Compound & Space group & Functional & Result \\
\hline
rhombohedral Ge$_{4}$O$_{3}$F$_{9}$ & R3, rhombohedral & r2SCAN+rVV10, from the Fermi surface & mean plasma frequency 0.28 eV \\
cubic ScH$_{3}$ (scandium trihydride) & Fm$\bar{3}$m, cubic & r2SCAN, from the Fermi surface & mean plasma frequency 2.65 eV \\
rhombohedral Zn$_{3}$GaAl$_{4}$ & R$\bar{3}$m, rhombohedral & r2SCAN, from the Fermi surface & mean plasma frequency 10.15 eV \\
cubic Mo$_{2}$C (dimolybdenum carbide) & Pn$\bar{3}$m, cubic & r2SCAN, from the Fermi surface & mean plasma frequency 5.02 eV \\
B2 NiGa & - & r2SCAN, from the Fermi surface & mean plasma frequency 7.42 eV \\
tetragonal Cu$_{5}$Zn$_{4}$Al & P4/mmm, tetragonal & r2SCAN, from the Fermi surface & mean plasma frequency 8.31 eV \\
AlS2 & P-3m1 & r2SCAN, from the Fermi surface & mean plasma frequency 4.84 eV \\
rhombohedral Li$_{3}$CuS$_{8}$ & R$\bar{3}$, rhombohedral & r2SCAN, from the Fermi surface & mean plasma frequency 3.21 eV \\
cubic ordered In$_{0.25}$Ga$_{0.75}$ & Pm$\bar{3}$m, cubic & r2SCAN+rVV10, from the Fermi surface & mean plasma frequency 11.20 eV \\
TbIr4B4 & P42/n & r2SCAN+rVV10, from the Fermi surface & mean plasma frequency 2.48 eV \\
cubic Ta$_{3}$SiN$_{4}$ & Pm$\bar{3}$m, cubic & r2SCAN, from the Fermi surface & mean plasma frequency 8.95 eV \\
rhombohedral N$_2$NaO$_2$Sc$_2$Zr & R$\bar{3}$m, #166 & r2SCAN+rVV10, from the Fermi surface & mean plasma frequency 3.67 eV \\
hexagonal Hf$_{2}$AuC & P6$_{3}$/mmc, hexagonal & r2SCAN, from the Fermi surface & mean plasma frequency 3.98 eV \\
tetragonal TiNiCu$_{2}$ & I4/mmm, tetragonal & r2SCAN, from the Fermi surface & mean plasma frequency 3.96 eV \\
tetragonal In$_{5}$SbTe$_{4}$ & I4/mmm, tetragonal & r2SCAN+rVV10, from the Fermi surface & mean plasma frequency 5.79 eV \\
orthorhombic Sn$_{5}$Sb$_{6}$ & Cmmm, orthorhombic & r2SCAN, from the Fermi surface & mean plasma frequency 7.80 eV \\
orthorhombic YCuSi$_{2}$ & Cmcm, orthorhombic & r2SCAN+rVV10, from the Fermi surface & mean plasma frequency 3.72 eV \\
orthorhombic VRhB$_{3}$ & Cmcm, orthorhombic & r2SCAN, from the Fermi surface & mean plasma frequency 3.77 eV \\
cubic Cu$_{3}$AuH & Pm$\bar{3}$m, cubic & r2SCAN, from the Fermi surface & mean plasma frequency 6.83 eV \\
tetragonal Pt$_{2}$Au$_{4}$Ge & I4/mmm, tetragonal & r2SCAN, from the Fermi surface & mean plasma frequency 6.31 eV \\
rhombohedral CaTi$_{3}$N$_{4}$ & R$\bar{3}$m, rhombohedral & r2SCAN, from the Fermi surface & mean plasma frequency 3.78 eV \\
trigonal Ba$_{2}$Nb$_{3}$O$_{9}$ & P$\bar{3}$m1, trigonal & r2SCAN, from the Fermi surface & mean plasma frequency 3.31 eV \\
YAu & Cmcm & r2SCAN, from the Fermi surface & mean plasma frequency 3.79 eV \\
orthorhombic Rh$_{2}$Sb & Pnma, orthorhombic & r2SCAN, from the Fermi surface & mean plasma frequency 2.45 eV \\
cubic Lu$_{3}$ZrN$_{4}$ & Pm$\bar{3}$m, cubic & r2SCAN, from the Fermi surface & mean plasma frequency 4.83 eV \\
hexagonal MgAlB$_{4}$ & P6/mmm, hexagonal & r2SCAN, from the Fermi surface & mean plasma frequency 6.26 eV \\
Ca3GeCl3 & Pm-3m & r2SCAN+rVV10, from the Fermi surface & mean plasma frequency 2.45 eV \\
trigonal TlSb$_{2}$O$_{6}$ & P$\bar{3}$1m, trigonal & a sum over the Fermi surface (r2SCAN on LDA's structure, without spin-orbit coupling) & mean plasma frequency 2.66 eV; lowest plasma frequency of any direction 2.50 eV; highest plasma frequency of any direction 2.95 eV; plasma frequency along a 2.50 eV; plasma frequency along b 2.50 eV; plasma frequency along c 2.95 eV \\
orthorhombic Cs$_{7}$GaAs$_{2}$ & Immm, orthorhombic & r2SCAN, from the Fermi surface & mean plasma frequency 1.57 eV \\
rhombohedral Hf$_{4}$NH$_{5}$ & R3m, rhombohedral & r2SCAN, from the Fermi surface & mean plasma frequency 3.76 eV \\
tetragonal Cu$_{4}$S$_{5}$ & I$\bar{4}$2m, tetragonal & r2SCAN+rVV10, from the Fermi surface & mean plasma frequency 2.15 eV \\
orthorhombic In$_{3}$SbTe$_{2}$ (IST) & Immm, orthorhombic & r2SCAN+rVV10, from the Fermi surface & mean plasma frequency 5.82 eV \\